First-principles data

With r2SCAN ΔSCF on r2SCAN+rVV10 geometries, we obtain for a surface Al atom (bonded to 5 O, and to F of the adsorbate; 2.1 Å below the adsorbate-free surface's top heavy atom) beside intact adsorbed CH2F2 on a-Al2O3 (7.2 OH/nm²) (coverage 0.90 per nm²) (remark: its lab check passed, but had no case like this; one small patch, and a learned potential made the glass; the surface is metastable, as it has a lower form) an aluminum 2p3/2 core-electron binding energy shift (ΔCEBE) from the same level in the substrate of 0.91 eV, a ΔBE_initial(Al 2p3/2) vs. substrate peak of 0.70 eV and a final-state relaxation term in BE(Al 2p3/2) − BE(substrate Al 2p3/2) of 0.21 eV.